First-principles data

mixed H/Cl-terminated Ge(111), made from the one-H-per-top-Ge-atom surface by replacing 7.2 H per nm² with Cl, reaction H(surface) + HCl(g) → Cl(surface) + H2(g), A = 1.25 nm² per surface cell / r2SCAN+rVV10 (remark: this method missed its lab check on metals) / average ΔE of reaction over the coverage range from zero to the present coverage -0.63 eV / average reaction energy from 4.8 per nm² to this coverage -0.54 eV